Calculated properties

Mg_C in silicon carbodiimide nitride (space group Aea2) was studied in DFT-r2SCAN (remark: this charge state isn't settled), where its dNN(Mg–N) at q = +3 equals 2.11 Å, its off-center displacement of Mg (charge state +3) equals 2.85 Å, its dNN(Mg–N) at q = +2 equals 2.12 Å, its off-center displacement of Mg (charge state +2) equals 2.77 Å, its dNN(Mg–N) at q = +1 equals 2.10 Å and its off-center displacement of Mg (charge state +1) equals 2.46 Å.